Simulation summary

Compound & Space group & System & Functional & Remark & Conduction-band effective mass [m_e] \\
\hline
Cs$_{2}$Sn$_{2}$Cl$_{3}$Br$_{3}$ & P4mm & - & GGA-PBE & - & 0.16 \\
Cu$_{2}$GaAlSe$_{4}$ & I$\bar{4}$ & uniaxial [100] strain of +1.5% & GGA-PBEsol & - & 0.07 \\
W$_{3}$MoO$_{12}$ & P4 & - & GGA-PBE & doubtful & 0.23 \\
InBN$_{2}$ & Pmm2 & - & LDA & doubtful: the gap is so narrow that the bands may be inverted & 0.19 \\
CdPb$_{3}$O$_{4}$ & P4mm & fixed CdSn$_{3}$O$_{4}$ cell & PBE+D3(BJ) & doubtful & 1.40 \\
YGaAl$_{2}$N$_{4}$ & P3m1 & - & revPBE & - & 0.24 \\
Sc$_{3}$InN$_{4}$ & C2/m & uniaxial [001] strain of -0.75% & GGA-PBE & - & 0.41 \\
Cu$_{2}$InScO$_{4}$ & P2/m & - & GGA-PBE & - & 0.67 \\
cubic perovskite cesium lead chloride & - & 2 GPa & PBE+D3(BJ) & - & 0.24 \\
scandium niobate & P2$_{1}$/c & - & GGA-PBEsol & - & 0.74 \\
Sn2LaTaO6 & C2/m & - & GGA-PBE & - & 0.41 \\
SnPt$_{2}$S$_{2}$Te$_{3}$Se & - & free-standing 2D crystal & GGA-PBEsol & - & 0.87 \\